Calculated properties

| Crystal | System | Theory | Remark | Arrhenius parameter E_a for the rate constant from the adsorbed state at 250 °C [eV] | log10 of the rate constant from the adsorbed state in s⁻¹ at 250 °C | Decadic logarithm of the reverse reaction rate constant, k in s⁻¹, at 250 °C | log10 of the reaction probability per impingement at T = 250 °C |
|---|---|---|---|---|---|---|---|
| amorphous SiO2 surface bearing 4.1 OH groups per nm² | reaction [CHO2]* + Mo(CO)6 → [CHO2]Mo(CO)5* + CO at a full inhibitor layer of HCOOH (bound by HCOOH + OH* → CHO2* + H2O; 4.1 per nm²), less one molecule per cell,, 1.45 nm² supercell, gas pressure 10 Pa | transition-state theory on optB88-vdW//r2SCAN+rVV10 | not checked against measurements; from a constrained structure, not a true saddle; one patch of a glass that a learned potential made; the slab has a lower form; with estimated vibrations | 1.50 | -1.5 | 6.7 | -8.9 |